isolated Ar⁰–Ag⁰ atom pair, lowest state identified, negative values mean the silver end is negative by scalar-relativistic r²SCAN → dipole moment at a separation of 2 Å -2.78 D, dipole moment at a separation of 2.2 Å -2.52 D, dipole moment at a separation of 2.4 Å -2.12 D, dipole moment at a separation of 2.6 Å -1.70 D, dipole moment at a separation of 2.8 Å -1.31 D, dipole moment at a separation of 3 Å -0.97 D
gaseous BCl2(NEtMe), name: dichloro(ethylmethylamino)borane by ωB97M-V without VV10//ωB97X-D3(BJ) → dipole moment 3.17 D
isolated B⁰–Ta⁰ atom pair, lowest state identified, negative values mean the tantalum end is negative by scalar-relativistic r²SCAN → dipole moment at a separation of 1 Å -0.21 D, dipole moment at a separation of 1.1 Å 1.91 D, dipole moment at a separation of 1.2 Å 3.31 D, dipole moment at a separation of 1.3 Å 3.85 D, dipole moment at a separation of 1.4 Å 4.03 D, dipole moment at a separation of 1.5 Å 2.66 D
gaseous SiH2(CO), name: carbonyldihydridosilicon by ωB97M-V without VV10//ωB97X-D3(BJ) → dipole moment 0.73 D
gaseous BH2F by PBE0-D3(BJ) → dipole moment 0.75 D, ε_HOMO -9.34 eV, calculated ΔE_HOMO-LUMO 8.09 eV, vibrational zero-point energy 59.1 kJ mol⁻¹, S°(298 K) 223 J/(mol K), harmonic wavenumber of the strongest infrared band 1358 1/cm
gaseous Ru(NH3), name: ammineruthenium by ωB97M-V without VV10//ωB97X-D3(BJ) (remark: a ground state's spin is unsure) → dipole moment 5.04 D
gaseous Mo(NCMe), name: (acetonitrile)molybdenum by ωB97M-V without VV10//ωB97X-D3(BJ) → dipole moment 3.10 D
isolated Si⁰–Se⁰ atom pair, lowest state identified, negative values mean the selenium end is negative by scalar-relativistic r²SCAN → dipole moment at a separation of 1.1 Å 1.37 D, dipole moment at a separation of 1.2 Å 1.13 D, dipole moment at a separation of 1.3 Å 0.93 D, dipole moment at a separation of 1.4 Å 0.75 D, dipole moment at a separation of 1.5 Å 0.55 D, dipole moment at a separation of 1.6 Å 0.31 D
gaseous Zr(NHiPr)(NMe2)3 by PBE0-D3(BJ) → dipole moment 0.37 D, ε_HOMO -5.68 eV, calculated ΔE_HOMO-LUMO 5.36 eV, vibrational zero-point energy 927.1 kJ mol⁻¹, S°(298 K) 648 J/(mol K), harmonic wavenumber of the strongest infrared band 2958 1/cm
gaseous Pt(HCOO)(MeCp)(CH3)2 by ωB97X-D3(BJ) → dipole moment 4.30 D
gaseous AsMe2(NHtBu) by PBE0-D3(BJ) → dipole moment 1.12 D, ε_HOMO -6.48 eV, calculated ΔE_HOMO-LUMO 6.26 eV, vibrational zero-point energy 557.0 kJ mol⁻¹, S°(298 K) 448 J/(mol K), harmonic wavenumber of the strongest infrared band 1259 1/cm
gaseous Te(OH)(OiPr), name: hydroxo(isopropoxo)tellurium by ωB97M-V without VV10//ωB97X-D3(BJ) → dipole moment 0.49 D
gaseous Pt(cod), name: (1,5-cyclooctadiene)platinum by ωB97M-V without VV10//ωB97X-D3(BJ) → dipole moment 0.36 D
isolated P⁰–Co⁰ atom pair, lowest state identified, negative values mean the cobalt end is negative by scalar-relativistic r²SCAN → dipole moment at a separation of 1.1 Å -0.40 D, dipole moment at a separation of 1.2 Å 0.30 D, dipole moment at a separation of 1.3 Å 0.10 D, dipole moment at a separation of 1.4 Å 0.55 D, dipole moment at a separation of 1.5 Å 0.92 D, dipole moment at a separation of 1.6 Å 1.69 D
gaseous Zn(C2H5)Br by PBE0-D3(BJ) → electric dipole moment 2.59 D, ε_HOMO -7.86 eV, calculated E_LUMO − E_HOMO 7.09 eV, E_ZPE 172.3 kJ mol⁻¹, S°(298 K) 341 J/(mol K)
gaseous Zn(EtCp)2 by PBE0-D3(BJ) → dipole moment 1.39 D, ε_HOMO -5.68 eV, calculated ΔE_HOMO-LUMO 5.25 eV, vibrational zero-point energy 732.4 kJ mol⁻¹, S°(298 K) 536 J/(mol K), harmonic wavenumber of the strongest infrared band 793 1/cm